4H-SiC, substitutional Zn on the Si site, 4H polytype, hexagonal (h) Si site, charge -2, no free-carrier scattering, 1e20 defects/cm³ / r²SCAN + T-matrix and Boltzmann transport (remark: this method missed its lab check on dopants that give free carriers; the defect's scattering is probably a little low) / avg. phonon-defect scattering rate (ΔIFC only, f = 2 THz): 0.038 ns⁻¹ / avg. phonon-defect scattering rate (ΔIFC only, f = 3 THz): 0.20 ns⁻¹ / avg. phonon-defect scattering rate (ΔIFC only, f = 4 THz): 0.72 ns⁻¹ / avg. phonon-defect scattering rate (ΔIFC only, f = 6 THz): 9.6 ns⁻¹ / avg. phonon-defect scattering rate (ΔIFC only, f = 8 THz): 110 ns⁻¹ / avg. phonon-defect scattering rate (ΔIFC only, f = 12 THz): 76 ns⁻¹